## substitutional F on the O site in amorphous In-Zn-O (In:Zn = 1:2), mean over sites
DD-PBE0 results
remark: a learned potential made the glass; not checked against measurements; some of the neutral vacancies are shallow in r2SCAN, and may ionise in a larger cell
Fermi level, counted upwards from the conduction band minimum, at which the ion takes two electrons and parts into a neutral O vacancy and a distant ion (charge +1): 0.41 eV

## F on O's site in amorphous Ga-Zn oxide (Ga:Zn = 1:2), at an O site originally bonded to Ga at 1.83 Å, Ga at 1.85 Å, Zn at 1.99 Å
HISS results
remark: a learned potential made the glass; not checked against measurements; one site in one model; includes a lasting rearrangement of the glass
Fermi level, counted upwards from the conduction band minimum, at which the ion takes two electrons and parts into a neutral O vacancy and a distant ion (charge +1): 0.00 eV

## substitutional fluorine impurity (F_O) in amorphous In-Ga-Zn-O of composition In:Ga:Zn = 1:3:6, at an O site originally bonded to Zn at 1.93 Å, Zn at 1.98 Å, Zn at 2.00 Å, Zn at 2.11 Å
DD-PBE0 results
remark: a learned potential made the glass; not checked against measurements; one site in one model
Fermi level, counted upwards from the conduction band minimum, at which the ion takes two electrons and parts into a neutral O vacancy and a distant ion (charge +1): 0.06 eV

## F on O's site in amorphous In-Zn oxide (In:Zn = 1:5), at an O site originally bonded to Zn at 1.96 Å, Zn at 1.98 Å, Zn at 2.00 Å, In at 2.23 Å
HSE06 hybrid DFT results
remark: a learned potential made the glass; not checked against measurements; one site in one model
Fermi level, counted upwards from the conduction band minimum, at which the ion takes two electrons and parts into a neutral O vacancy and a distant ion (charge +1): 0.96 eV

## fluorine substituting for oxygen in amorphous InGaZnO4 with a low density of 5.24 g/cm³, mean over sites
HISS results
remark: a learned potential made the glass; not checked against measurements
Fermi level, counted upwards from the conduction band minimum, at which the ion takes two electrons and parts into a neutral O vacancy and a distant ion (charge +1): 0.18 eV

## F on O's site in amorphous In-Ga-Zn oxide (In:Ga:Zn = 2:1:1), at an O site originally bonded to Ga at 1.79 Å, Zn at 1.93 Å, In at 2.08 Å
r2SCAN meta-GGA results
remark: a learned potential made the glass; not checked against measurements; one site in one model
Fermi level, counted upwards from the conduction band minimum, at which the ion takes two electrons and parts into a neutral O vacancy and a distant ion (charge +1): 0.82 eV

## F on O's site in amorphous In-Ga-Zn oxide (In:Ga:Zn = 3:2:1), at an O site originally bonded to Ga at 1.91 Å, In at 2.17 Å, In at 2.21 Å, Zn at 2.24 Å
HISS results
remark: a learned potential made the glass; not checked against measurements; one site in one model; includes a lasting rearrangement of the glass
Fermi level, counted upwards from the conduction band minimum, at which the ion takes two electrons and parts into a neutral O vacancy and a distant ion (charge +1): 0.56 eV

## substitutional fluorine impurity (F_O) in amorphous In-Ga-Zn-O of composition In:Ga:Zn = 10:1:1, mean over sites
HISS results
remark: a learned potential made the glass; not checked against measurements; the sites that gave a value needn't be typical; some of the neutral vacancies are shallow in r2SCAN, and may ionise in a larger cell
Fermi level, counted upwards from the conduction band minimum, at which the ion takes two electrons and parts into a neutral O vacancy and a distant ion (charge +1): 0.61 eV